First-principles data

- gas-phase dissociative ionization e⁻ + SiMe(OEt)2 → SiMe(OEt)⁺ + OEt + 2 e⁻: ωB97M-V//ωB97X-D3(BJ) (remark: not checked against measurements; a structure keeps a stray imaginary mode) thermochemical threshold at 0 K 10.95 eV
- the gas-phase dissociative electron attachment e⁻ + HOI → OH + I⁻: B2GP-PLYP-D3(BJ)//ωB97X-D3(BJ) (remark: not checked against measurements) thermochemical threshold at 0 K -1.00 eV
- electron-induced dipolar dissociation of gaseous MoF₆ into F⁻ and MoF₅⁺: PBE0-D3(BJ)//ωB97X-D3(BJ) (remark: not checked against measurements) thermochemical threshold at 0 K 10.45 eV
- electron-impact dissociative attachment of TaCl₃ gas forming TaCl₂ and Cl⁻: CCSD(T)//ωB97X-D3(BJ) (remark: not checked against measurements; a ground state's spin is unsure) thermochemical threshold at 0 K 1.27 eV
- gas-phase dissociative ionization e⁻ + SnMe2Cl2 → SnMeCl2 + CH3⁺ + 2 e⁻: r2SCAN-D4//ωB97X-D3(BJ) (remark: not checked against measurements) thermochemical threshold at 0 K 12.75 eV
- gas-phase dissociative electron attachment e⁻ + GeMe2F → GeMeF + CH3⁻: r2SCAN-D4//ωB97X-D3(BJ) (remark: not checked against measurements) thermochemical threshold at 0 K 1.77 eV
- gas-phase dissociative ionization e⁻ + GeCl2(OiPr) → GeCl(OiPr)⁺ + Cl + 2 e⁻: B2GP-PLYP-D3(BJ)//ωB97X-D3(BJ) (remark: not checked against measurements) thermochemical threshold at 0 K 11.17 eV
- electron-induced dipolar dissociation of gaseous SnH₃Cl into H⁻ and SnH₂Cl⁺: ωB97M-V//ωB97X-D3(BJ) (remark: not checked against measurements) thermochemical threshold at 0 K 10.20 eV
- dissociative (e,2e) reaction of gas-phase Sn(O₂CH)₂ leading to neutral Sn(O₂CH) and structurally rearranged O₂CH⁺: ωB97M-V//ωB97X-D3(BJ) (remark: not checked against measurements) thermochemical threshold at 0 K 11.75 eV
- the gas-phase dissociative ionization e⁻ + AsHEt → AsH⁺ + C2H5 + 2 e⁻: PBE0-D3(BJ)//ωB97X-D3(BJ) (remark: not checked against measurements) thermochemical threshold at 0 K 12.00 eV
- electron-induced dipolar dissociation of gaseous MnOF₂ into F⁻ and MnOF⁺: ωB97M-V//ωB97X-D3(BJ) (remark: not checked against measurements; spin-contaminated) thermochemical threshold at 0 K 11.05 eV
- the gas-phase ion-pair formation e⁻ + CoCl2(OMe2) → CoCl(OMe2)⁺ + Cl⁻ + e⁻: PBE0-D3(BJ)//ωB97X-D3(BJ) (remark: not checked against measurements) thermochemical threshold at 0 K 7.38 eV
- the gas-phase ion-pair formation e⁻ + GeMeI → GeI⁺ + CH3⁻ + e⁻: ωB97M-V//ωB97X-D3(BJ) (remark: not checked against measurements) thermochemical threshold at 0 K 9.78 eV
- the gas-phase dissociative electron attachment e⁻ + GeF3(NH2) → GeF2(NH2)⁻ + F: B2GP-PLYP-D3(BJ)//ωB97X-D3(BJ) (remark: not checked against measurements) thermochemical threshold at 0 K 2.59 eV
- electron-impact polar dissociation of PdS gas to S⁻ + Pd⁺: CCSD(T)//ωB97X-D3(BJ) (remark: not checked against measurements; includes a large, rough spin-orbit shift) thermochemical threshold at 0 K 8.87 eV
- gas-phase dissociative ionization e⁻ + IrMeCl → IrCl⁺ + CH3 + 2 e⁻: PBE0-D3(BJ)//ωB97X-D3(BJ) (remark: not checked against measurements; a ground state's spin is unsure) thermochemical threshold at 0 K 11.65 eV
- gas-phase ion-pair formation e⁻ + RuCp(SiH3)(CO)2 → RuCp(SiH3)(CO)⁻ (rearranged) + CO⁺ + e⁻: r2SCAN-D4//ωB97X-D3(BJ) (remark: not checked against measurements) thermochemical threshold at 0 K 14.60 eV
- the gas-phase dissociative electron attachment e⁻ + GaHF2 → GaHF + F⁻: CCSD(T)//ωB97X-D3(BJ) (remark: not checked against measurements) thermochemical threshold at 0 K 2.20 eV
- the gas-phase dissociative electron attachment e⁻ + SnEt2Cl2 → SnEtCl2⁻ + C2H5: PBE0-D3(BJ)//ωB97X-D3(BJ) (remark: not checked against measurements) thermochemical threshold at 0 K -0.38 eV
- the gas-phase dissociative ionization e⁻ + POBr2 → POBr + Br⁺ + 2 e⁻: CCSD(T)//ωB97X-D3(BJ) (remark: not checked against measurements) thermochemical threshold at 0 K 12.65 eV
- SO₂(OH)⁺ formation from gas-phase SO(OH)₂ (e⁻ + SO(OH)₂ → SO₂(OH)⁺ + H + 2e⁻), parent molecule: sulfurous acid: ωB97M-V//ωB97X-D3(BJ) (remark: not checked against measurements) thermochemical threshold at 0 K 13.35 eV
- the gas-phase ion-pair formation e⁻ + ClF4 → ClF3⁺ + F⁻ + e⁻: ωB97M-V//ωB97X-D3(BJ) (remark: not checked against measurements) thermochemical threshold at 0 K 9.57 eV
- gas-phase dissociative ionization e⁻ + GaMe(OH) → Ga(OH) + CH3⁺ + 2 e⁻: r2SCAN-D4//ωB97X-D3(BJ) (remark: not checked against measurements) thermochemical threshold at 0 K 11.07 eV
- the gas-phase ion-pair formation e⁻ + HfCl(OH)3 → Hf(OH)3⁺ + Cl⁻ + e⁻: r2SCAN-D4//ωB97X-D3(BJ) (remark: not checked against measurements) thermochemical threshold at 0 K 8.25 eV